Calculated properties

crystal & space group & case & theory & remark & result \\
\hline
TiSeS & P$\bar{3}$m1 & V$_{\mathrm{Se}}^{0}$ defect, 24-site supercell & PBE+D3(BJ) & doubtful & average DOS within approximately ±0.4 eV of the Fermi level 0.429 states/eV per atom \\
Cd$_2$Hg$_2$SeTe$_3$ & R3m & - & PET-OMAD-S (machine-learned potential) & - & lowest zone-center optical phonon frequency (negative if imaginary) 16.29 cm⁻¹ \\